Simulation summary

| compound | symmetry | method | result |
|---|---|---|---|
| CuZr₂Se₄ | Fd3̄m, no. 227 | r²SCAN | average QTAIM charge of Cu 0.48 e; average QTAIM charge of Zr 1.93 e; average QTAIM charge of Se -1.09 e |
| TaNbNiRh | P4mm, no. 99 | r²SCAN | average QTAIM charge of Ta 0.75 e; average QTAIM charge of Nb 0.78 e; average QTAIM charge of Ni -0.58 e; average QTAIM charge of Rh -0.96 e |
| Rb4Au2AsP | Amm2 | r²SCAN+rVV10 | average QTAIM charge of Rb 0.74 e; average QTAIM charge of Au -0.53 e; average QTAIM charge of As -0.96 e; average QTAIM charge of P -0.94 e |
| SrPdP₂O₇ | Imma, no. 74 | r²SCAN | average QTAIM charge of Sr 1.74 e; average QTAIM charge of Pd 0.95 e; average QTAIM charge of P 3.86 e; average QTAIM charge of O -1.49 e |
| VW₂Ir₃ | Pmmm, no. 47 | r²SCAN | average QTAIM charge of V 1.16 e; average QTAIM charge of W 0.90 e; average QTAIM charge of Ir -0.99 e |
| CuAu3Zn6 | P21/m | r²SCAN | average QTAIM charge of Cu -0.05 e; average QTAIM charge of Au -0.73 e; average QTAIM charge of Zn 0.37 e |
| LaCeCu₂O₂Te₂ | P4mm, no. 99 | r²SCAN | average QTAIM charge of La 2.01 e; average QTAIM charge of Ce 1.99 e; average QTAIM charge of Cu 0.23 e; average QTAIM charge of O -1.35 e; average QTAIM charge of Te -0.88 e |
| Cu₅Au | Cm, no. 8 | r²SCAN | average QTAIM charge of Cu 0.09 e; average QTAIM charge of Au -0.45 e |
| Mg₅NiPd₂In₂ | P4/mbm, no. 127 | r²SCAN | average QTAIM charge of Mg 1.51 e; average QTAIM charge of Ni -2.63 e; average QTAIM charge of Pd -2.00 e; average QTAIM charge of In -0.47 e |
| SrPd₃P | P4mm, no. 99 | r²SCAN | average QTAIM charge of Sr 1.44 e; average QTAIM charge of Pd -0.39 e; average QTAIM charge of P -0.27 e |
| Cs₂KNp₂O₇ | P1̄, no. 2 | r²SCAN+U | average QTAIM charge of Cs 0.85 e; average QTAIM charge of K 0.86 e; average QTAIM charge of Np 2.75 e; average QTAIM charge of O -1.15 e |
| CuCo5Se8 | F-43m | r²SCAN | average QTAIM charge of Cu 0.44 e; average QTAIM charge of Co 0.61 e; average QTAIM charge of Se -0.43 e |
| Sc₅PtGa₄ | P4/mmm, no. 123 | r²SCAN | average QTAIM charge of Sc 1.45 e; average QTAIM charge of Pt -1.91 e; average QTAIM charge of Ga -1.33 e |
| BaPdGa | P2₁3, no. 198 | r²SCAN | average QTAIM charge of Ba 1.24 e; average QTAIM charge of Pd -1.13 e; average QTAIM charge of Ga -0.11 e |
| MgZn₄S₅ | P3m1, no. 156 | r²SCAN | average QTAIM charge of Mg 1.67 e; average QTAIM charge of Zn 0.97 e; average QTAIM charge of S -1.11 e |
| Hg₄Te₃Se | Pmn2₁, no. 31 | r²SCAN+rVV10 | average QTAIM charge of Hg 0.24 e; average QTAIM charge of Te -0.17 e; average QTAIM charge of Se -0.44 e |
| Y₃Mg₃CuAuZn | P6̄, no. 174 | r²SCAN | average QTAIM charge of Y 1.56 e; average QTAIM charge of Mg 1.26 e; average QTAIM charge of Cu -3.13 e; average QTAIM charge of Au -2.89 e; average QTAIM charge of Zn -2.44 e |
| K₂CaCuBr₅ | Cmc2₁, no. 36 | r²SCAN+rVV10 | average QTAIM charge of K 0.84 e; average QTAIM charge of Ca 1.55 e; average QTAIM charge of Cu 0.50 e; average QTAIM charge of Br -0.75 e |
| Cu2Al2SeS3 | C2 | r²SCAN | average QTAIM charge of Cu 0.50 e; average QTAIM charge of Al 2.31 e; average QTAIM charge of Se -1.33 e; average QTAIM charge of S -1.43 e |
| Sc₃Sn | Pmmn, no. 59 | r²SCAN | average QTAIM charge of Sc 0.78 e; average QTAIM charge of Sn -2.32 e |
| LaGe3 | R-3m | r²SCAN | average QTAIM charge of La 1.46 e; average QTAIM charge of Ge -0.49 e |
| Sr₃Ga₂Sn₃ | Cmcm, no. 63 | r²SCAN | average QTAIM charge of Sr 1.32 e; average QTAIM charge of Ga -0.47 e; average QTAIM charge of Sn -1.01 e |
| YPd2Al9 | I41/amd | r²SCAN | average QTAIM charge of Y 1.60 e; average QTAIM charge of Pd -3.21 e; average QTAIM charge of Al 0.53 e |
| LaYAg₂Sn₂ | P3m1, no. 156 | r²SCAN | average QTAIM charge of La 1.48 e; average QTAIM charge of Y 1.68 e; average QTAIM charge of Ag -0.74 e; average QTAIM charge of Sn -0.84 e |
| Sr₂PdGa₂ | C2/m, no. 12 | r²SCAN | average QTAIM charge of Sr 1.31 e; average QTAIM charge of Pd -1.22 e; average QTAIM charge of Ga -0.70 e |
| Hf₄TiN₄ | I4/m, no. 87 | r²SCAN | average QTAIM charge of Hf 1.74 e; average QTAIM charge of Ti 1.06 e; average QTAIM charge of N -2.00 e |
| Ca₃Ni₄In₇ | C2/m, no. 12 | r²SCAN | average QTAIM charge of Ca 1.37 e; average QTAIM charge of Ni -0.73 e; average QTAIM charge of In -0.17 e |
| YFePd₆ | P4/mmm, no. 123 | r²SCAN | average QTAIM charge of Y 1.73 e; average QTAIM charge of Fe 0.85 e; average QTAIM charge of Pd -0.43 e |
| K3TlY2O6 | C2/m | r²SCAN | average QTAIM charge of K 0.81 e; average QTAIM charge of Tl 1.44 e; average QTAIM charge of Y 2.19 e; average QTAIM charge of O -1.38 e |
| Pt₇AlSi₂ | I4/mmm, no. 139 | r²SCAN | average QTAIM charge of Pt -0.78 e; average QTAIM charge of Al 2.15 e; average QTAIM charge of Si 1.66 e |
| RbCeCu₂F₈ | I422, no. 97 | r²SCAN+U | average QTAIM charge of Rb 0.91 e; average QTAIM charge of Ce 2.46 e; average QTAIM charge of Cu 1.34 e; average QTAIM charge of F -0.76 e |
| C₁₈H₂₀N₄O₄ | P1, no. 1 | r²SCAN+rVV10 | average QTAIM charge of C 0.26 e; average QTAIM charge of H 0.13 e; average QTAIM charge of O -0.89 e; average QTAIM charge of N -0.90 e |